formula; space group; case; theory; remark; surface energy [J/m²]
(2-1-11)-oriented Hf3AsN3 surface; P-31m; -; r²SCAN; -; 0.96
W5Si6; I4/mmm; (110) surface; r²SCAN; -; 2.40
(1 1 1)-oriented ThZr2O6 surface; P-1; -; r²SCAN; -; 0.96
(0001)-oriented Ba2Pt3Ge3 surface; P6_3/mcm; -; r2SCAN+rVV10; -; 0.67
CaReB4; Pbam; (211) surface; r²SCAN; -; 2.19
YNi4Ru; Cmmm; (010) surface; r²SCAN; -; 2.13
(1 0 0)-oriented ordered PbZr0.5Ti0.5O3 surface; I4mm; -; r²SCAN; -; 0.99
(1 1 0)-oriented half-Heusler ScPtSb surface; F-43m; -; r²SCAN; -; 1.35
(1 0 0)-oriented LaCoAl surface; C2/m; non-spin-polarized; GGA-PBEsol; -; 1.00
NaTaTe2; P63/mmc; (10-13) surface; r²SCAN; may be polar; 0.39
(1 0 -1)-oriented CrSn6Ge6Te13 surface; P1; -; GGA-PBEsol; -; 0.36
(1 1 2)-oriented Li2SrSiO4 surface; I-42m; -; r²SCAN; -; 1.18
(1 5 0)-oriented NdPbGe surface; Cmcm; -; r²SCAN; -; 0.64
(10-11)-oriented TiGeF6 surface; R3; -; r²SCAN; perhaps lowered by a distortion; 0.21
(1 0 2)-oriented BaCuSF surface; P4/nmm; -; r²SCAN; -; 0.47
(1 0 0)-oriented MgMo2O7 surface; Pa-3; -; r²SCAN; -; 0.27
(1 1 0)-oriented La3Tm2Ru2 surface; C2/c; -; r²SCAN; -; 0.93
(3 1 0)-oriented Sr2Cu2Ga surface; Immm; -; r²SCAN; -; 0.64
(0 0 1)-oriented Tl2C2O4 surface; Pbam; -; r2SCAN+rVV10; -; 0.30
(2 1 1)-oriented Sm3Ni3Sb4 surface; I-43d; non-spin-polarized; r²SCAN; -; 1.07
(1 -1 1)-oriented Hf3TiGe7TcF32 surface; P1; -; r2SCAN+rVV10; may be polar; 0.30
(1 0 0)-oriented Ca2PbZrO6 surface; P2_1/c; -; r²SCAN; -; 1.19
(1 1 1)-oriented HgGeSe surface; P2_1/m; -; r2SCAN+rVV10; perhaps lowered by a distortion; 0.38
(1 1 3)-oriented TlCO3 surface; Cmcm; -; GGA-PBEsol; perhaps lowered by a distortion; 0.05
(3 3 1)-oriented Ti3Sn surface; Fm-3m; -; r²SCAN; -; 1.71
(1 3 -3)-oriented B3AsP2 surface; Cc; -; r2SCAN+rVV10; -; 2.12
CsRbSi4O9; P63; (11-22) surface; r²SCAN; perhaps lowered by a distortion; 1.47
(1 0 3)-oriented Cd14SnTe16 surface; P-42m; -; r2SCAN+rVV10; -; 0.42
(1 0 -1)-oriented Cs2LaNdSe4 surface; P2/m; -; r2SCAN+rVV10; -; 0.42
(1 0 0)-oriented Sr2CoSb2 surface; I-42d; -; r2SCAN+rVV10; -; 0.68
(1 3 0)-oriented LiThCu4 surface; Cmmm; -; r²SCAN; -; 1.28
(1 1 0)-oriented epsilon-CoSi surface; -; non-spin-polarized; r2SCAN+rVV10; -; 2.48